DFT results

[rev-vdW-DF2] triclinic Sn4Ge4Se7S (space group P1, no. 1): formation energy referenced to the P21/c phases of SnGeS2 and SnGeSe2 = 2.062 meV/atom
[r2SCAN] tetragonal YbNi2Ge2 (space group I4/mmm, no. 139), neutral B at an interstitial site, 25-site supercell: largest host-atom relaxation distance = 0.414 Å
[r2SCAN] monoclinic Y2AuZn5 (space group P21/m, no. 11), neutral Y-on-Au antisite defect, 32-site supercell: mean density of states in a window of roughly ±0.4 eV centred on E_F = 0.522 states/eV per atom
[r2SCAN] orthorhombic LaFe2AsN (space group Cmcm, no. 63): bulk elastic modulus = 160 GPa
[HSE06] SiGe (space group P21/m), neutral Ge-on-Si antisite (next to 3 Ge and 1 Si), 48-atom cell, Ge-rich (remark: doubtful: it includes the strain energy of another functional's geometry): energy of formation = 0.02 eV
[SOGGA] rock-salt ScAs (space group Fm-3m), (001) surface, 8.1 Å film: workfunction = 4.16 eV
[PBEsol] Ca3RhIn3Ge2, (10-10)-oriented slab, around 13 Å in thickness, indices relative to the ordered structure's axes, outermost Ca exchanged for Sr: nearest-neighbor distance averaged over all atoms = 2.863 Å, out-of-plane distance between the outermost atoms = 11.86 Å, substituent–host NN distance in the slab = 3.104 Å
[HSE06] hP12-WB2 (space group P63/mmc, no. 194), Se atom occupying a B lattice site (site 3 of 3), 1 out of 32: mean density of states in a window of roughly ±0.4 eV centred on E_F = 0.213 states/eV per atom
[LDA] rhombohedral CsHSe (space group R3m, no. 160) (remark: doubtful: it relaxed to a cell whose proportions differ from the given one's by over 8%): C44 = 9.24 GPa
[LDA+U] monoclinic CoS2Cl2 (space group C2/m, no. 12) (remark: doubtful): electron effective mass m* = 0.70 m_0
[BEEF-vdW] monoclinic Sn2BiSb3Te8 (space group Cm, no. 8), neutral Sn-on-Te antisite defect (site 7 of 8), 42-site supercell: computed widest band gap in the vicinity of the Fermi level = 0.326 eV, computed highest occupied to lowest unoccupied eigenvalue gap = 0.000 eV
[HSE06] monoclinic Sr3Au9Ag2 (space group C2/m, no. 12), neutral B at an interstitial site, 28-atom simulation cell, with respect to the elemental phases (remark: doubtful: it includes the strain energy of another functional's geometry): energy of formation = 2.12 eV
[r2SCAN+D3(BJ)] ScZr4Se8 (space group R-3m), neutral Se vacancy (4-fold site), 26-atom cell, from the pure elements: energy of formation = 4.15 eV
[mTASK] tetragonal Zr2AuAg(100) slab (space group I4/mmm, no. 139), 6.3 Å thick (remark: doubtful): mean density of states in a window of roughly ±0.2 eV centred on E_F = 1.001 states/eV per atom
[r2SCAN] triclinic Ti5Mo(001) slab (space group P-1, no. 2), 19.8 Å thick: surface energy σ = 1.97 J/m²
[N12] orthorhombic RuWO5(110) slab (space group Pmma, no. 51), 4.0 Å thick: mean density of states in a window of roughly ±0.2 eV centred on E_F = 0.405 states/eV per atom
[r2SCAN] Cs2RuO2Cl4 (space group I4/mmm): hole effective mass (harmonic mean over directions) = 3.552 m_0
[r2SCAN] Ge3Si8C (space group P3m1), As substituting for Si (site 5 of 8), 1 in 32: substitutional energy = 0.07 eV
[PBEsol+DMFT] monoclinic Fe3Pt2Pd(001) slab (space group P2/m, no. 10), 13.0 Å thick: computed E_gap = 0.00 eV
[HSE06] Pb4SSe2Te (space group P4/mmm), (110) surface, 6.2 Å film: ionization potential (IP) = 4.49 eV
[HISS] Sc4GaC2Bi (space group P-6m2): mean density of states in a window of roughly ±0.2 eV centred on E_F = 0.169 states/eV per atom
[WC] D022 TaAl3 (space group I4/mmm): mean density of states in a window of roughly ±0.4 eV centred on E_F = 0.191 states/eV per atom
[BLYP] scheelite-type ZrSiO4, Li atom occupying a Si lattice site, 1 out of 4: net spin magnetisation per cell = 3 μB, max. atomic spin moment m_s = 0.581 μB
[PBEsol] cubic NpS(001) slab (space group Fm-3m, no. 225), 8.1 Å thick: workfunction = 2.86 eV
[PBEsol] monoclinic Hf2TiCrC4 (space group C2/m, no. 12): mean density of states in a window of roughly ±0.2 eV centred on E_F = 0.401 states/eV per atom, spin polarization near E_F = 41.87 %, isotropic shear modulus μ (Hill approximation) = 179.7 GPa, Young's modulus (Voigt–Reuss–Hill average) = 435.4 GPa, max. atomic spin moment m_s = 1.295 μB, Poisson's ratio (Voigt–Reuss–Hill average) = 0.212
[PBEsol] B2 CaHg: mean atomic volume = 25.7 Å3/atom
[SOGGA] trigonal La3GeS2(11-20) slab (space group P-3m1, no. 164), 10.6 Å thick: computed E_gap = 0.00 eV
[PBEsol] MgSc3Zn, (010)-oriented slab, ~10 Å thick ({001} of the parent tetragonal lattice), outermost Sc replaced by Lu: nearest-neighbor distance averaged over all atoms = 2.961 Å, out-of-plane distance between the outermost atoms = 7.390 Å, substituent–host NN distance in the slab = 3.037 Å
[SOGGA] monoclinic TiTaC2 (space group P2/m, no. 10), W atom occupying a Ti lattice site (site 2 of 2), 1 out of 6: mean density of states in a window of roughly ±0.4 eV centred on E_F = 0.324 states/eV per atom
[r2SCAN] hexagonal La3CdAlS7 (space group P63, no. 173), neutral Cd interstitial, 24-site supercell: largest host-atom relaxation distance = 0.503 Å
[PBEsol] NbWIr3Co3 (space group Amm2), Ni substituting for Co (site 2 of 2), 1 in 12: mean density of states in a window of roughly ±0.4 eV centred on E_F = 0.726 states/eV per atom, spin polarization near E_F = -0.22 %, net spin magnetisation per cell = 0.774 μB, max. atomic spin moment m_s = 0.155 μB
[HSE12s] B20 NiSi, Mg atom occupying a Ni lattice site, 1 out of 16: mean density of states in a window of roughly ±0.4 eV centred on E_F = 0.279 states/eV per atom